DFT results

tetragonal Sr-Ni-Pd-Sn compound Sr2NiPd3Sn4 (space group P-4m2), Sn-119 Mossbauer data / DFT-r2SCAN / mean isomer shift δ with respect to CaSnO3 or SnO2: 1.84 mm/s
orthorhombic Sr-Zn-Sn compound Sr2Zn2Sn3 (space group Cmcm), Sn-119 Mossbauer data / DFT-r2SCAN / mean isomer shift δ with respect to CaSnO3 or SnO2: 1.98 mm/s
tetragonal Ca-Pd-Sn compound CaPd12Sn3 (space group P4/mmm), Sn-119 Mossbauer data / DFT-r2SCAN / mean isomer shift δ with respect to CaSnO3 or SnO2: 1.73 mm/s
NiFe3Sn2(PO4)6 (space group R3), 119Sn Mössbauer spectrum / DFT-r2SCAN / mean isomer shift δ with respect to CaSnO3 or SnO2: -0.02 mm/s